DFT results

## HfCuSn (P6₃mc, #186)
PBEsol results
resistivity ρ at 300 K: 33.1 μΩ cm

## Zr₂PbH (I4/mcm, #140)
PBEsol results
resistivity ρ at 300 K: 52.4 μΩ cm

## Nb₂N₃ (P-4m2, #115)
r2SCAN results
resistivity ρ at 300 K: 68.0 μΩ cm

## Pd₂InSb (P-6m2, #187)
PBEsol results
resistivity ρ at 300 K: 14.1 μΩ cm

## HfTaAlC (P-6m2, #187)
PBEsol results
resistivity ρ at 300 K: 25.8 μΩ cm

## AuCu3-type ScIn₃
PBEsol results
resistivity ρ at 300 K: 14.4 μΩ cm

## CaCuN (P4/mmm, #123)
PBEsol results
resistivity ρ at 300 K: 60.4 μΩ cm

## CaPd₅P (P4/mmm, #123)
PBEsol results
resistivity ρ at 300 K: 10.6 μΩ cm

## PtAg (P63/mmc)
PBEsol results
resistivity ρ at 300 K: 4.2 μΩ cm

## LaPdSn (P-62m)
PBEsol results
resistivity ρ at 300 K: 46.1 μΩ cm

## NiAs-type platinum monobismuthide (P6₃/mmc, #194)
PBEsol results
resistivity ρ at 300 K: 11.1 μΩ cm

## ThBeGe (P6₃/mmc, #194)
r2SCAN results
resistivity ρ at 300 K: 13.6 μΩ cm

## TiV4B4P3 (P3m1)
r2SCAN results
resistivity ρ at 300 K: 21.7 μΩ cm

## KPtP (P2₁3, #198)
PBEsol results
resistivity ρ at 300 K: 36.7 μΩ cm

## Lu₃AlN (Pm-3m, #221)
r2SCAN results
resistivity ρ at 300 K: 24.2 μΩ cm

## TaMo₂ (I4/mmm, #139)
PBEsol results
resistivity ρ at 300 K: 3.9 μΩ cm